With DFT-LDA, we obtain for a 2D sheet of BiCrS$_{2}$Br$_{2}$ (space group Pmm2, #25) (1-layer) a net magnetic moment μ of 0.5 μB per atom.